Computed values

crystal & symmetry & functional & wavelength of the dip in R(λ) [nm] & R at the reflectance dip [%] \\
\hline
La2C2Se & C2/c & r²SCAN & 480 & 13 \\
BaAgIn3 & I4mm & r²SCAN & 530 & 53 \\
La2Sc2Sn2O & I4/mmm & r²SCAN & 440 & 39 \\
CaLa4Pt4 & I4/m & r²SCAN & 450 & 23 \\
ZrTi2InN & P4/mmm & r²SCAN & 700 & 46 \\
SrCaZnIn & F-43m & r²SCAN & 610 & 52 \\
Hf2TaAl & P4/mmm & r²SCAN & 610 & 46 \\
SrSnS2F & P4/nmm & r²SCAN & 520 & 14 \\
Zr4AgIn5 & P4/mmm & r²SCAN & 550 & 49 \\
DyCr2Si2 & I4/mmm & r²SCAN & 460 & 40 \\
Sc3Rh2PdSn3 & P-62m & r²SCAN & 440 & 45 \\
ScZr3Rh12 & P4/mmm & r²SCAN & 520 & 47 \\
SrPdAgSb2 & P4/nmm & r²SCAN & 570 & 24 \\
V3GaC2 & P63/mmc & r²SCAN & 480 & 45 \\
CaY2ScBi4 & P2/m & r2SCAN+rVV10 & 550 & 35 \\
Y2MgZrN & P4/mmm & r²SCAN & 620 & 43 \\